- Y₂C [P6₃/mmc]: r²SCAN plasma energy 2.33 eV, rms Fermi velocity ⟨v_F²⟩^(1/2) 3.44 ×10⁵ m/s, bulk resistivity × electron mean free path 32.0 ×10⁻¹⁶ Ω m², lowest plasma frequency ω_p 2.10 eV, maximum Drude plasma frequency 2.43 eV, ρ_0λ along the best axis 28.4 ×10⁻¹⁶ Ω m²
- Ag₅IrSc₆ [Cmmm]: r²SCAN plasma energy 4.14 eV, rms Fermi velocity ⟨v_F²⟩^(1/2) 4.31 ×10⁵ m/s, bulk resistivity × electron mean free path 13.2 ×10⁻¹⁶ Ω m², lowest plasma frequency ω_p 3.55 eV, maximum Drude plasma frequency 4.80 eV, ρ_0λ along the best axis 10.6 ×10⁻¹⁶ Ω m²
- ScNiLaS₃ [P2₁/m]: r²SCAN plasma energy 1.16 eV, rms Fermi velocity ⟨v_F²⟩^(1/2) 2.58 ×10⁵ m/s, bulk resistivity × electron mean free path 106 ×10⁻¹⁶ Ω m², lowest plasma frequency ω_p 0.41 eV, maximum Drude plasma frequency 1.45 eV, ρ_0λ along the best axis 68.1 ×10⁻¹⁶ Ω m²
- MoMn2B4 [Immm]: r²SCAN plasma energy 4.54 eV, rms Fermi velocity ⟨v_F²⟩^(1/2) 4.62 ×10⁵ m/s, bulk resistivity × electron mean free path 11.6 ×10⁻¹⁶ Ω m², lowest plasma frequency ω_p 4.17 eV, maximum Drude plasma frequency 4.76 eV, ρ_0λ along the best axis 10.2 ×10⁻¹⁶ Ω m²
- Be₂₃Ti₆ [Fm3̄m]: r²SCAN plasma energy 2.60 eV, rms Fermi velocity ⟨v_F²⟩^(1/2) 2.91 ×10⁵ m/s, bulk resistivity × electron mean free path 24.9 ×10⁻¹⁶ Ω m², spin polarisation of the current 2 %
- Cu₂Ba₂SbP [P6̄m2]: r2SCAN+rVV10 plasma energy 1.64 eV, rms Fermi velocity ⟨v_F²⟩^(1/2) 4.07 ×10⁵ m/s, bulk resistivity × electron mean free path 78.4 ×10⁻¹⁶ Ω m², lowest plasma frequency ω_p 0.92 eV, maximum Drude plasma frequency 1.90 eV, ρ_0λ along the best axis 61.0 ×10⁻¹⁶ Ω m²
- Au₄Pd₄Mn [I4/mmm]: r²SCAN plasma energy 6.34 eV, rms Fermi velocity ⟨v_F²⟩^(1/2) 8.76 ×10⁵ m/s, bulk resistivity × electron mean free path 11.2 ×10⁻¹⁶ Ω m², lowest plasma frequency ω_p 6.26 eV, maximum Drude plasma frequency 6.38 eV, ρ_0λ along the best axis 10.7 ×10⁻¹⁶ Ω m²
- Pt₆ZrSc [P4/mmm]: r²SCAN plasma energy 3.59 eV, rms Fermi velocity ⟨v_F²⟩^(1/2) 4.36 ×10⁵ m/s, bulk resistivity × electron mean free path 18.8 ×10⁻¹⁶ Ω m², lowest plasma frequency ω_p 3.45 eV, maximum Drude plasma frequency 3.66 eV, ρ_0λ along the best axis 18.3 ×10⁻¹⁶ Ω m²